Computed values

Formula & Symmetry & System & expt. & Theory & Remark & Calculated band gap [eV] \\
\hline
wurtzite ZnS & - & - & band gap 3.91 eV (2H, 2 K, gap at Gamma) & DFT-HSE06 & - & 3.36 \\
NbCu7 & Fm-3m & -0.8% biaxial strain in the (001) plane & - & PBEsol+DMFT & - & 0.00 \\
Al₃VTi₄ & No. 139 & on the lattice of Ti4VGa3 & - & PBEsol+SOC & - & 0.00 \\
InCd₂NaSe₄ & No. 121 & on the lattice of AgCd2InSe4 & - & evGW@r2SCAN & - & 2.53 \\
TaS₂ & No. 187 & - & - & HSE12s & - & 0.00 \\
Si4H11NO2Te & Pmn21 & - & - & PBE0-1/3+SOC & - & 5.50 \\
Pb2MgS3 & I4/mmm & - & - & DFT-r2SCAN & - & 1.56 \\
Li₄HF₃ & No. 221 & +1.5% uniaxial strain along [111] & - & WC & - & 6.72 \\
FeBaSbO₆ & No. 149 & spins alternating (10-10) planes & - & OFR2 & - & 1.20 \\
MnMo₂ & No. 139 & - & - & DFT-r2SCAN & not the ground state & 0.00 \\
Sn₂WS₂Se₄ & No. 156 & at 3 GPa & - & HSEsol & - & 0.00 \\
Sn₂InAu₈ & No. 12 & -2.25% biaxial strain in the (001) plane, other dimensions held & - & HISS & - & 0.00 \\
FePd2Ag & P4/mmm & - & - & DFT-PBEsol & - & 0.00 \\
Pt₃Se₄Te₂ & No. 8 & at 1.5 GPa & - & r2SCAN+D3(BJ) & - & 0.00 \\
hexagonal BN & - & +0.5% uniaxial strain along [1-100] & unstrained BN (hexagonal, P63/mmc): band gap 6.0 eV & DFT-HSE06 & - & 4.76 \\
Co₃CdO₄ & No. 166 & - & - & DFT-HSE06 & doubtful & 2.19 \\
Sn₃Pd₂Ni₆Sb & No. 25 & - & - & rMS-RPBEl & - & 0.00 \\
P₈TeSe₁₁ & No. 1 & - & - & HSE06+D3(BJ) & - & 2.34 \\
MnNaCs₂H₆ & No. 164 & +1.5% biaxial strain in the (0001) plane & - & v2-sregTM & - & 0.49 \\
Al4ZrTi2O12 & R-3 & - & - & DFT-r2SCAN & - & 3.57 \\
Fe₂ScBa₃O₉ & No. 164 & - & - & DFT-HSE06 & - & 0.00 \\
Ti4InSnC2 & P-6m2 & - & - & DFT-r2SCAN & - & 0.00 \\
C₆H₂₂F₄N₂Sn & No. 2 & - & - & r2SCAN+D3(BJ) & - & 5.54 \\
RbAgC2 & P42/mmc & on the lattice of CsAgC2 & - & DFT-r2SCAN & - & 3.00 \\